Li adatom on free-standing monolayer InSe / HSE06 (remark: a shallow level, mostly set by the cell's size; depends on the cell's size; such values missed their lab check) / transition level ε(+1/0) measured from the VBM 1.89 eV / transition level ε(+1/0) measured down from the CBM 0.38 eV / absolute (+1/0) transition level (vacuum level = 0) -4.54 eV
H interstitial in 5:1:3 (In:Ga:Zn) amorphous In-Ga-Zn oxide, structure 4, 168 atoms per cell / HISS (remark: a learned potential made the glass; not checked against measurements) / position of the (+1/-1) defect level below the bottom of the conduction band (energetically most favourable site for each charge, hydride centres only at -1) -0.83 eV / E_c − E(+1/-1), lowest-energy site for each charge state -0.60 eV